WC gives Te (Pm3̄m) a mean density of states in a window of roughly ±0.4 eV centred on E_F of 0.571 states/eV per atom.
DFT (PBEsol) gives Si6C5Ge (Pmm2) a mean density of states in a window of roughly ±0.4 eV centred on E_F of 0.078 states/eV per atom.